| crystal | system | method | remark | result |
|---|---|---|---|---|
| one N$_2$ molecule on a suspended h-BN monolayer with an H-passivated 13-atom hole (three rings sharing one B), one H on each of its 9 rim atoms | at the bottom of the physisorption potential well | HSE06-D3(BJ) on r2SCAN+rVV10 geometries | - | calculated band gap at Γ for a periodic sheet of 92 atoms 4.66 eV |
| one N2 molecule on free-standing monolayer 1H-MoS2 with a vacancy of one Mo and all its six S neighbours | at the transition state for passing through | r2SCAN+rVV10 | the gas bonds to the opening on its way, and may stay there; the molecule can also react with the sheet | calculated band gap at Γ for a periodic sheet of 74 atoms 0.27 eV |
| isolated Se atom on free-standing pristine single-layer 1H-MoS$_2$ | where the atom lands | HSE06-D3(BJ) on r2SCAN+rVV10 geometries | - | calculated band gap at Γ for a periodic sheet of 81 atoms 2.05 eV |
| one H atom on suspended monolayer hexagonal BN with a 21.8° tilt boundary composed of pentagon and heptagon rings that has B–B bonds | permeation TS, relaxed defect asymmetric about the sheet plane, one side designated upper | HSE06-D3(BJ) on r2SCAN+rVV10 geometries | the gap may be that of the cell's other boundary | calculated band gap at Γ for a periodic sheet of 96 atoms 1.56 eV |
| single C atom on free-standing monolayer 1H-WSe$_2$ with two Se vacancies, one per face, as close together as possible | where the atom lands | HSE06-D3(BJ) on r2SCAN+rVV10 geometries | - | calculated band gap at Γ for a periodic sheet of 79 atoms 1.64 eV |
| one S atom on free-standing monolayer 1H-WSe2 with two Se vacancies, one in each face and as close as they can be | where it lands | HSE06-D3(BJ) on r2SCAN+rVV10 geometries | - | calculated band gap at Γ for a periodic sheet of 79 atoms 1.75 eV |